Relaxed structures from a DFT study of one Ar atom in amorphous Ga2O3

They can include metastable forms, forms that only their symmetry keeps from distorting, and reference structures, such as a clean host or a free molecule. Many lattices were held, and may come from another functional. Learned potentials proposed many of the starting structures, and made any amorphous part.

A cell of the film with one added Ar (1 Ar, 42 Ga and 63 O atoms), relaxed in r2SCAN+rVV10:
106
Lattice="10.8841 0.0371 -0.0836 0.0385 10.5013 -0.0126 -0.0799 -0.0118 10.5327" pbc="T T T"
O 9.431 1.422 -0.048
O 5.565 2.473 -0.029
O 3.381 4.234 0.068
O 6.462 5.384 0.206
Ga 5.831 0.442 0.276
O 8.377 9.415 0.37
O 9.828 7.148 0.483
Ga 5.829 7.268 0.762
O 2.216 2.001 0.944
Ga 6.188 3.803 1.132
O 5.605 9.255 1.114
O 0.6 10.307 1.205
Ga 2.784 7.405 1.282
Ga 10.309 8.866 1.283
O 0.637 4.799 1.523
Ga 8.613 1.665 1.621
O 7.933 3.427 1.622
O 7.068 0.76 1.729
Ga 2.451 4.089 1.69
Ga 9.691 4.175 1.72
O 7.473 7.451 1.81
Ga 2.383 0.447 1.966
O 2.901 9.094 2.035
Ga 7.397 9.375 2.064
O 4.778 3.964 2.327
O 10.162 2.405 2.389
O 2.617 5.898 2.43
O 4.831 7.19 2.463
O 4.175 0.758 2.566
O 0.685 7.893 2.566
O 9.232 9.581 2.723
Ga 4.615 9.237 2.827
O 9.637 5.556 3.034
Ga 0.636 6.104 3.03
Ga 8.034 6.513 3.252
Ga 4.351 2.401 3.428
O 2.601 3.265 3.378
Ga 4.806 5.599 3.351
O 1.494 0.445 3.627
O 6.719 5.229 3.565
O 6.255 9.334 3.624
Ga 1.607 9.034 3.818
O 6.28 2.351 3.946
Ga 0.331 1.879 3.957
O 3.316 8.789 4.541
Ga 9.649 9.815 4.476
O 0.535 3.555 4.705
Ga 7.095 3.815 4.725
O 1.306 6.055 4.799
O 8.042 7.478 4.824
Ga 2.272 4.401 4.917
O 4.144 5.051 5.025
O 0.193 8.673 5.029
O 10.262 0.947 5.122
O 8.747 3.161 5.133
O 4.193 1.953 5.248
O 8.022 10.369 5.246
Ga 5.922 1.149 5.335
Ga 6.804 8.861 5.32
Ga 10.114 4.219 5.736
O 5.498 10.041 6.038
O 9.741 5.987 6.075
Ga 0.368 7.092 6.055
Ga 8.744 1.45 6.159
Ga 3.752 9.484 6.151
O 6.785 4.882 6.286
Ga 7.895 6.409 6.546
O 6.968 1.924 6.625
O 2.415 3.829 6.681
Ga 4.962 4.779 6.73
O 6.417 7.625 6.737
O 2.845 0.417 6.908
Ga 3.403 2.225 6.895
Ar 9.197 8.79 6.966
O 10.451 3.594 7.413
O 1.2 7.679 7.514
O 4.916 3.151 7.696
O 9.247 1.143 7.934
O 3.905 8.787 7.925
O 4.435 5.959 8.05
Ga 5.324 7.655 8.241
Ga 1.28 3.554 8.271
Ga 6.417 2.235 8.392
O 8.39 6.404 8.462
O 2.629 2.242 8.642
Ga 3.097 10.363 8.665
Ga 9.522 2.789 8.907
O 7.749 3.418 8.865
Ga 0.76 8.523 9.037
O 1.391 5.254 9.055
O 6.764 0.544 9.188
O 9.895 9.056 9.277
O 1.386 10.247 9.251
Ga 8.61 0.077 9.404
Ga 3.187 5.704 9.433
Ga 7.829 5.084 9.625
O 6.513 7.818 9.621
O 0.349 2.711 9.696
Ga 8.442 7.825 9.828
O 4.003 0.479 10.091
Ga 3.583 2.376 10.214
O 9.512 4.629 10.346
Ga 0.546 1.079 10.444
Ga 0.146 5.83 10.414
O 3.969 7.04 10.466
O 1.353 7.39 10.456

A cell of the film (42 Ga and 63 O atoms), relaxed in r2SCAN+rVV10:
105
Lattice="10.8841 0.0371 -0.0836 0.0385 10.5013 -0.0126 -0.0799 -0.0118 10.5327" pbc="T T T"
Ga 0.019 5.385 0.004
O 3.391 4.233 0.111
O 4.128 7.114 0.121
Ga 5.665 0.487 0.326
O 5.358 2.392 0.261
O 9.139 4.997 0.383
O 6.322 5.329 0.538
Ga 0.37 2.001 0.564
O 0.786 0.16 0.79
Ga 5.872 7.347 0.944
Ga 2.472 7.571 1.031
O 2.169 2.294 1.095
Ga 10.497 9.32 1.068
O 5.582 9.305 1.239
O 7.2 0.638 1.427
Ga 6.051 3.717 1.431
Ga 8.663 1.64 1.563
Ga 2.489 0.418 1.665
Ga 2.543 4.216 1.81
O 0.531 4.766 1.805
O 0.526 7.797 1.853
O 7.83 3.278 1.997
O 7.656 7.747 1.962
Ga 9.467 4.287 2.107
O 10.326 2.449 2.208
O 2.824 9.019 2.234
Ga 7.341 9.545 2.326
O 4.129 0.764 2.519
O 4.558 3.984 2.529
O 9.348 10.103 2.48
O 2.718 5.976 2.551
O 5.124 7.341 2.792
Ga 0.567 6.272 2.984
Ga 4.641 9.245 3
O 9.522 5.778 3.226
O 1.48 0.516 3.388
Ga 4.604 5.718 3.447
Ga 7.864 6.676 3.433
O 2.438 3.18 3.549
Ga 4.154 2.291 3.594
O 6.638 5.269 3.589
O 6.232 9.864 3.832
Ga 0.648 2.135 3.888
O 6.078 2.333 3.928
Ga 1.886 9.296 3.956
Ga 9.894 10.075 4.277
Ga 6.991 3.747 4.644
O 0.374 3.857 4.555
O 0.229 8.663 4.553
O 1.272 6.244 4.741
O 3.512 8.972 4.737
O 10.47 1.175 5.009
O 8.713 3.204 4.999
Ga 2.163 4.526 4.964
O 8.047 7.573 5.034
Ga 5.957 0.855 5.137
O 4.019 5.093 5.167
O 4.104 1.479 5.319
O 8.384 10.304 5.305
Ga 10.009 4.301 5.702
Ga 0.175 7.241 5.887
Ga 8.862 1.509 6.034
O 6.699 4.7 6.244
O 9.69 6.032 6.189
Ga 7.31 8.954 6.171
O 7.017 1.845 6.416
O 2.262 3.424 6.446
Ga 4.054 9.397 6.44
O 5.779 10.018 6.417
Ga 7.753 6.253 6.524
Ga 4.916 4.691 6.806
O 6.274 7.423 6.772
Ga 3.301 1.951 6.987
O 0.913 8.143 7.218
O 10.447 3.589 7.35
O 2.934 0.139 7.363
O 4.825 2.965 7.672
O 9.272 1.228 7.85
O 8.349 8.992 7.8
Ga 6.45 2.17 8.147
Ga 1.33 3.786 8.093
O 4.048 8.474 8.082
O 1.943 5.56 8.161
O 4.783 5.681 8.356
O 8.001 6.069 8.389
Ga 5.521 7.421 8.444
O 2.371 2.337 8.703
Ga 9.478 2.832 8.816
Ga 1.066 7.288 8.801
O 7.67 3.363 8.952
Ga 2.986 9.746 9.012
Ga 8.482 10.496 8.987
O 6.638 0.61 9.195
Ga 8.574 7.722 9.186
O 10.27 6.895 9.409
Ga 3.323 5.689 9.571
Ga 7.54 5.02 9.809
O 6.689 7.752 9.827
O 0.172 3.519 9.851
O 1.833 8.651 9.892
Ga 3.45 2.415 10.197
O 3.651 0.402 10.323
O 9.126 9.256 10.27
O 9.38 1.599 10.381
O 1.628 6.207 10.488

A cell of the film (42 Ga and 63 O atoms), relaxed in r2SCAN+rVV10:
105
Lattice="10.8841 0.0371 -0.0836 0.0385 10.5013 -0.0126 -0.0799 -0.0118 10.5327" pbc="T T T"
O 3.393 4.206 0.081
O 4.049 7.051 0.06
O 5.463 2.409 0.222
Ga 5.819 0.479 0.288
O 6.441 5.395 0.257
O 9.87 7.251 0.256
O 8.566 9.423 0.305
Ga 5.843 7.287 0.846
O 2.18 1.895 0.906
Ga 6.163 3.818 1.213
Ga 2.631 7.543 1.212
O 5.671 9.295 1.216
O 0.552 10.285 1.213
Ga 10.261 8.871 1.319
Ga 8.648 1.73 1.496
O 0.683 4.883 1.487
O 7.954 3.469 1.561
O 7.169 0.752 1.685
Ga 9.732 4.225 1.674
Ga 2.578 4.305 1.73
O 7.515 7.491 1.846
Ga 2.403 0.441 1.989
O 2.952 9.124 2.076
Ga 7.463 9.417 2.062
O 10.203 2.445 2.287
O 4.738 4.117 2.378
O 2.627 6.075 2.424
O 0.701 7.927 2.549
O 4.183 0.793 2.591
O 5.012 7.287 2.675
O 9.204 9.416 2.838
Ga 4.671 9.256 2.923
O 9.667 5.606 2.983
Ga 0.664 6.139 3.024
O 2.572 3.334 3.33
Ga 8.053 6.517 3.288
Ga 4.301 2.469 3.406
Ga 4.917 5.672 3.49
O 1.498 0.443 3.639
O 6.79 5.191 3.621
Ga 1.623 9.051 3.845
O 6.303 9.7 3.821
Ga 0.268 1.833 3.892
O 6.218 2.377 3.853
O 3.342 8.812 4.568
Ga 9.609 9.568 4.618
O 0.559 3.418 4.789
Ga 7.078 3.723 4.793
O 1.259 5.974 4.811
O 10.083 0.855 4.89
Ga 2.256 4.351 4.944
O 8.011 7.481 4.869
Ga 5.813 0.977 5.082
O 8.765 3.135 5.128
O 4.136 5.052 5.071
O 0.256 8.603 5.085
O 4.131 1.877 5.198
Ga 6.814 8.861 5.496
Ga 10.118 4.181 5.743
O 8.283 9.954 5.824
O 9.681 5.953 6.035
Ga 8.742 1.339 6.089
Ga 0.315 7.019 6.083
Ga 3.748 9.439 6.218
O 5.481 10.043 6.196
O 6.747 4.826 6.314
O 6.933 1.824 6.352
Ga 7.854 6.372 6.559
O 2.493 3.806 6.706
Ga 4.92 4.731 6.779
O 6.349 7.556 6.777
O 2.791 0.362 6.938
Ga 3.421 2.144 6.898
O 10.501 3.697 7.449
O 1.099 7.587 7.56
O 4.958 3.052 7.67
O 9.201 1.273 7.864
O 3.817 8.708 7.975
Ga 6.52 2.149 8.148
O 4.466 5.908 8.134
Ga 1.33 3.554 8.299
Ga 5.288 7.638 8.297
O 8.278 6.339 8.437
O 9.507 8.979 8.555
O 2.646 2.214 8.652
Ga 2.971 10.295 8.706
O 7.715 3.388 8.841
Ga 9.542 2.848 8.887
Ga 0.471 8.561 8.923
O 1.45 5.258 9.076
Ga 8.6 0.068 9.229
O 6.754 0.577 9.164
O 1.198 10.243 9.194
Ga 3.22 5.711 9.504
Ga 7.774 5.043 9.643
Ga 8.393 7.857 9.65
O 0.358 2.739 9.705
O 6.473 7.87 9.674
O 3.985 0.398 10.066
Ga 3.552 2.314 10.259
O 9.507 4.659 10.314
Ga 0.169 5.865 10.349
O 1.324 7.496 10.343
O 9.357 1.387 10.377
Ga 0.518 1.099 10.478
